First-principles data

RPBE//r2SCAN+rVV10 gives the reaction SiH3(NiPr2) → SiH3* + NiPr2* (dissociative adsorption) on clean Co(0001) (in-plane supercell area 0.84 nm²) (remark: not checked against measurements; crowded by its periodic images) an energy change on going from the separated reactants to the product of 0.21 eV. LAK ΔSCF on r2SCAN geometries gives a metal with a share of the trapped electrons at an O vacancy (charge 0) in amorphous In-Ga-Zn oxide (In:Ga:Zn = 1:2:1) (remark: not checked against measurements; a learned potential made the glass; some sites include a lasting rearrangement of the glass) an In 3d ⟨ΔEb⟩ over the 4 sites with bonds to 5 O (zero at the mean In binding energy of the film without defects) of -0.55 eV, a mean Zn 2p core-level binding-energy shift over 5 Zn sites (relative to the Zn mean in the defect-free film) of -0.07 eV, a Zn 2p XPS binding-energy shift from the element's average in the defect-free film (lowest of 5 sites occupied by Zn) of -0.56 eV, a Zn 2p BE shift vs. the defect-free film's Zn mean (highest of 5 sites occupied by Zn) of 0.36 eV and a Zn 2p binding energy shift scatter (1σ, 5 sites where the selected atom is Zn) of 0.37 eV. r2SCAN molecular dynamics predicts that the recoil ejection of HfF from the surface of initially bare amorphous HfO2, with O replaced by 2 F at 2.5 per nm² (collective outward surface-normal recoil of 17.96 eV on HfF with its co-shared ligands, 3 Hf-O, 3 Hf-F and 1 F-Hf substrate bonds, Hf 2.83 Å below the highest atom, 1.19 nm² cell, 0 K, one trajectory, ejecta = kicked atoms and ligands that came along, less those that separated) (remark: may be off, as the trajectory didn't conserve energy well; a learned potential made the glass) has a retarding force on the leaving fragment at 151.44 fs of 2.87 eV/Å, a retarding force on the leaving fragment at 198.04 fs of 2.32 eV/Å, a retarding force on the leaving fragment at 262.64 fs of -0.07 eV/Å, a retarding force on the leaving fragment at 310.01 fs of 3.07 eV/Å and a retarding force on the leaving fragment at 361.48 fs of 5.68 eV/Å. HSE06-D3(BJ) on r2SCAN+rVV10 geometries predicts that an antiparallel bilayer of CdI2-type PbBr2 in AbC CbA stacking (stacking listed bottom to top, anions in uppercase) (remark: not checked against measurements; sensitive to the layer spacing, which this method didn't relax) has a ΔE vs. AbC AcB stacking of 109.62 meV per unit cell.